Computed values

near-interface oxygen vacancy at SiO₂/4H-SiC(112̄0), 1.2 Å into the amorphous SiO2 from interface 1, total charge 0, reaction: Si-Si + H2 → Si-H + H-Si
functional: r2SCAN + harmonic transition-state theory
remark: one path at one site in one model; only H's modes are counted; no tunnelling; not checked against measurements
forward H/D kinetic isotope effect at 125 °C: 1.8
forward H/D kinetic isotope effect at 400 °C: 1.9
kH/kD for the reverse reaction at 125 °C: 2.8
kH/kD for the reverse reaction at 400 °C: 2.0

H₂O₂ oxidation of the Si–H bond of the Si model cluster SiH(SiH₃)₂–H in water, reactants plus 2 explicit H2O, etchant conc. 1 M, multistep oxidative route
functional: LC-ωPBE-D3(BJ)/SMD//B3LYP-D4
remark: this method missed its lab check
Gibbs energy change ΔG for forming the prereaction complex from the separated reactants at 25 °C: 28.8 kJ mol⁻¹
Gibbs free energy of the first transition state (Si-O bond formation) relative to the separated reactants at 25 °C: 124.6 kJ mol⁻¹
relative Gibbs energy of the intermediate adduct (25 °C, separated reactants taken as zero): 118.6 kJ mol⁻¹
Gibbs free energy of TS2 (H–O bond formation, Si–H and O–O bond cleavage) relative to the separated reactants at 25 °C: 160.9 kJ mol⁻¹
free energy of the product complex with respect to the isolated reactants at 25 °C: -391.4 kJ mol⁻¹

boundary diffusion of Co in hcp Ru along the (101̄3)[12̄10] symmetric tilt boundary
functional: r2SCAN meta-GGA
remark: this method missed its lab check
migration barrier of the Co_Ru–V_Ru complex in the [12̄10] direction: 1.12 eV
migration barrier of the Co_Ru–V_Ru complex in the [303̄2̄] direction: 2.70 eV
Co interstitial(cy) migration barrier along [12̄10]: 2.10 eV
Co interstitial(cy) migration barrier along [303̄2̄]: 3.22 eV

(0001) surface of β-Si₃N₄ bearing 6.0 NH₂ and 6.0 NH per square nanometer, band of the Si-N stretch of NH2 bonded to Si (the higher in wavenumber of 2 such; 2 modes per cell) at the reacting site after the step N-H* + Hf(NEtMe)4 → N-Hf(NEtMe)3* + HNEtMe, supercell cross-section 1.5 nm²
functional: rev-vdW-DF2
remark: not checked against measurements; the product may have lower forms
IR intensity per cell from the dynamic dipole normal to the surface: 11 km/mol

SiC [F-43m], in shear on (110) along [1-10], other stresses relaxed
functional: RPBE
true (Cauchy) shear stress when sheared by 21%: 23.0 GPa
true (Cauchy) shear stress when sheared by 24.5%: 25.8 GPa
true (Cauchy) shear stress when sheared by 28%: 28.6 GPa
true (Cauchy) shear stress when sheared by 31.5%: 31.1 GPa
true (Cauchy) shear stress when sheared by 35%: 33.1 GPa
true (Cauchy) shear stress when sheared by 38.5%: 34.4 GPa

monoclinic Ga₂O₃, complex of a S substitutional on O and a Li substitutional on Ga, charge +1, spin 1/2, on the Ga site with 4 O at a mean 1.84 Å and the O site with 3 Ga at a mean 1.91 Å, about C1 symmetry, nucleus: Li with 4 O at 1.79 to 2.22 Å, 1 S at 2.47 Å and 1 Ga at 2.50 Å, part of the defect, 2.47 Å from the atom with the most spin
functional: HSE06 hybrid DFT
remark: this charge is never the stable one
a_iso(⁷Li): -0.76 MHz
axial component b of the ⁷Li hyperfine tensor (A∥ = A_iso + 2b): 1.11 MHz
⁷Li quadrupolar coupling constant CQ: 0.33 MHz
EFG asymmetry parameter η: 0.78
net unpaired spin inside the atomic Voronoi polyhedron: -0.001 electrons

monoclinic ZrO₂ [P2₁/c], complex of a H interstitial and a Nb substitutional on Zr, charge +1, spin 1/2, about C1 symmetry, nucleus: Zr with 7 O at 2.05 to 2.26 Å, 3.54 Å from the atom with the most spin
functional: HSE06 hybrid DFT
net unpaired spin inside the atomic Voronoi polyhedron: 0.003 electrons
local s-channel spin population (PAW-sphere projection): 0.001 electrons
integrated d spin density inside the atomic PAW sphere: 0.002 electrons

the gas-phase reaction Hf(CH3O)(MeCp)2(CH3) + Si(NH2)4 → Hf(CH3O)(MeCp)(CH3)(NH2) + Si(NH2)3(cyclo[C(CH3)CHCHCHCH]), second reactant: a molecular model of an amino group; surface modeled: silicon nitride
functional: PBE0-D3(BJ)//ωB97X-D3(BJ)
remark: not checked against measurements; the saddle lies below the separated products; another of the model's groups binds in the highest saddle, which may lie too low
Δ‡H at 298 K (singlet PES, referenced to separated reactants): 111.9 kJ mol⁻¹

InN (space group P63mc) doped with 2.0×10²¹ cm⁻³ O (6.25% of the N sublattice), periodic neutral impurities, r2SCAN lattice of the undoped host, spin-orbit coupling neglected
functional: r2SCAN meta-GGA
remark: not checked against measurements
rigid-band EF − E_CBM of the pure host at equal electron concentration: 2.065 eV
rigid-band density of states at the Fermi level of the undoped host at the same electron concentration: 3e+21 per eV per cm³

gallium arsenide GaAs, complex of an O substitutional on As and a Be substitutional on Ga, charge -1, spin 1/2, about Cs symmetry, nucleus: As with 4 Ga at 2.44 to 2.46 Å, 2.46 Å from the atom with the most spin
functional: PBEsol on HSE06 geometries
remark: this charge is never the stable one
quadrupole coupling constant e²qQ/h of ⁷⁵As: 23.0 MHz
net unpaired spin inside the atomic Voronoi polyhedron: 0.055 electrons

conversion of cyclo[CH(SiH)CHCHCHCH]* to cyclo[CH(Si)CHCHCHCH]* plus H* on the (210)-oriented, Si-terminated HfSi slab (axes b < c < a)
functional: harmonic transition-state theory on rev-vdW-DF2
remark: this method missed its lab check on barriers
decadic logarithm of the forward rate coefficient in s⁻¹ at 200 °C: 7.4
decadic logarithm of the forward rate coefficient in s⁻¹ at 300 °C: 8.4
decadic logarithm of the forward rate coefficient in s⁻¹ at 400 °C: 9.2
common logarithm of the rate constant of the back reaction in s⁻¹ per site, at 300 °C and unit coverages: 11.1

ZrSi2 [Cmcm], Ni on Si's site, the lowest of the inequivalent sites
functional: RPBE on r2SCAN geometries
remark: not checked against measurements
solution energy of Ni relative to bulk Ni and bulk Si: -0.13 eV

a Ge vacancy near the interface of HfO2 on Ge(001), 1.8 Å into the Ge from interface 1, the upper (001) face of Ge against HfO2, at a site bonded to 4 Ge
functional: r2SCAN meta-GGA
remark: one site in one model; the defect moves or rebonds away from this site; includes a wider rearrangement of the stack; not converged with the cell's size; the same calculation in HSE06 missed its lab check
effective correlation energy U (negative for negative-U behavior), charge state +2: 0.89 eV
effective correlation energy U (negative for negative-U behavior), charge state +1: 0.73 eV

Si3Ge (P-4m2) with Sb on 1.04% of the Si sites (3.8×10²⁰ cm⁻³), ordered alloy, periodic array of neutral dopants, site beside 2 Si and 2 Ge, at the undoped r2SCAN lattice, site symmetry mm2, no spin-orbit coupling
functional: TASK on r2SCAN geometries
remark: not checked against measurements; another form is close in energy, and other methods may prefer it; the sampled k-points may miss some valleys
Fermi level relative to the conduction band minimum of the undoped host at the same electron concentration with a jellium background: 0.350 eV

GeH₄ on F-functionalized α-cristobalite SiO₂(101) (4.9 F per nm²), intact molecule, surface coverage 0.61 nm^-2
functional: r2SCAN+rVV10
net Bader charge of the adsorbate: 0.02 e
E_vac(after adsorption) − E_vac(before adsorption): -0.06 eV

Si₂CN₄ [Aea2], Ca substitutional on Si
functional: r2SCAN meta-GGA
remark: this charge state isn't settled
dNN(Ca–N) at q = +4: 2.43 Å
off-center distance of the Ca dopant, charge state +4: 3.60 Å
dNN(Ca–N) at q = +1: 2.33 Å
off-center distance of the Ca dopant, charge state +1: 1.86 Å
dNN(Ca–N) at q = -1: 2.22 Å
off-center distance of the Ca dopant, charge state -1: 0.78 Å

protonolysis reaction Hf(NH₂)Cl₃(g) + NH₃(g) → Hf(NH₂)₂Cl₂(g) + HCl(g)
functional: ωB97M-V//ωB97X-D3(BJ)
Eckart transmission coefficient for the highest-energy transition state at 100 °C: 1
Eckart transmission coefficient for the highest-energy transition state at 200 °C: 1
Eckart transmission coefficient for the highest-energy transition state at 300 °C: 1
Eckart transmission coefficient for the highest-energy transition state at 400 °C: 1

near-interface interstitial H atom in the HfO₂-on-GaN(0001) stack, 4.6 Å from interface 2 into the amorphous HfO₂ layer, N-polar GaN(0001̄) in contact with a-HfO₂, +1 charge state bonded to 1 O, -1 charge state bonded to 3 Hf
functional: r2SCAN meta-GGA
remark: one site in one model; a metastable level in HSE06; the H stays a proton, with its electrons on the stack's own atoms; not converged with the cell's size; the same calculation in HSE06 missed its lab check
energy of the 0/-1 transition level relative to the valence-band edge of GaN: 1.22 eV

gallium phosphide GaP, Cr substitutional on Ga, charge -2, spin 5/2, about Td symmetry, nucleus: P with 3 Ga at 2.31 Å and 1 Cr at 2.40 Å, 2.4 Å from the atom with the most spin, mean of 4 alike
functional: DD-PBE0 on HSE06 geometries
net unpaired spin inside the atomic Voronoi polyhedron: 0.049 electrons

MFM capacitor at 0 V (ferroelectric: tetragonal P4mm PbZr₀.₅Ti₀.₅O₃ (001), both electrodes: Ir (001)), 16 cation planes thick, ending in (Zr,Ti)O2 below and PbO above, ordered alloy, fcc Ir strained to fit the film, abrupt single-domain model, polarized away from the top interface
functional: LDA on r2SCAN+rVV10 geometries
remark: not checked against measurements; a band edge is near the Fermi level in r2SCAN+rVV10, so carriers may spill into the film
out-of-plane electric field Ez inside the film (negative if antiparallel to P): -3.7 MV/cm

ruthenium silicide RuSi [Pm3̄m], vacancy-mediated Ir diffusion, Si-site substitutional–vacancy pair, vacancy also on the Si site
functional: r2SCAN meta-GGA
remark: not checked against measurements
binding energy of the solute–vacancy pair (positive values mean binding): 0.09 eV

gaseous Ti(C5Me5)H3, name: trihydrido(pentamethylcyclopentadienyl)titanium
functional: G0W0@ωB97X-D3(BJ)//ωB97X-D3(BJ)
remark: not checked against measurements
electron binding energy of occupied level 13, numbered downward from the highest with degenerate levels taken together: 20.3 eV
electron binding energy of occupied level 14, numbered downward from the highest with degenerate levels taken together: 23.1 eV
electron binding energy of occupied level 15, numbered downward from the highest with degenerate levels taken together: 24.6 eV
electron binding energy of occupied level 16, numbered downward from the highest with degenerate levels taken together: 27.4 eV

interfacial N dangling bond backed by three Ga, with F added, in Al₂SiO₅/GaN(0001), d = 1.2 Å into GaN, interface 2: N-polar GaN(0001̄)/Al₂SiO₅
functional: r2SCAN meta-GGA
remark: one site in one model; the site was built around H, so may be tight; a lower structure may be missing; not checked against measurements
dissociation energy for release of a free F atom, defect charge q = 0 in both initial and final states: 2.74 eV

amorphous-phase InGaZnO₄, O atom (bonded to 2 In, 1 Ga and 1 Zn; 3.88 Å from the defect) at an O vacancy with one H 2.2 Å away (charge -1; as H on metal; the missing O was bonded to 1 In, 1 Ga and 1 Zn; the metals nearest to the vacant site are In at 1.6 Å, Ga at 1.7 Å, Zn at 2.5 Å, Zn at 2.7 Å and Ga at 3.7 Å)
functional: r2SCAN meta-GGA
remark: not checked against measurements; a learned potential made the glass; metals trap two of the electrons, and in HSE06 such forms are almost never as stable as charge +1; without the cell's charged background, about 0.2 eV higher per unit of positive charge; with the core hole its sign may differ
initial-state oxygen 1s core-electron binding energy minus its mean value in the film without defects: -0.10 eV
initial-state O 1s core-level binding energy shift relative to the same atom in the defect-free structure: -0.32 eV